{"formula": "defect complex V_O + 2 H near the heterointerface of an amorphous Al2O3 film on amorphous InGa3Zn2O8", "case": "2.6 Å into the a-InGa3Zn2O8 from interface 1", "xc": "HSE", "remark": "one site in one model; shallow levels aren't counted; the passivant doesn't stay bonded at the defect; includes a wider rearrangement of the stack; its depth differs with its charge", "stable charge state at the a-InGa3Zn2O8 VBM [e]": 4, "stable defect charge for the Fermi level at the bottom of the conduction band of amorphous InGa3Zn2O8 [e]": 2}
{"formula": "vacant Ga site with added H near the interface between amorphous HfO2 and the amorphous InGa3Zn2O8 beneath it", "case": "3.0 Å into the a-InGa3Zn2O8 from interface 1", "xc": "HSE", "remark": "one site in one model; shallow levels aren't counted; the passivant doesn't stay bonded at the defect; the defect moves or rebonds away from this site; includes a wider rearrangement of the stack; its depth differs with its charge", "stable charge state at the a-InGa3Zn2O8 VBM [e]": 4, "stable defect charge for the Fermi level at the bottom of the conduction band of amorphous InGa3Zn2O8 [e]": -2}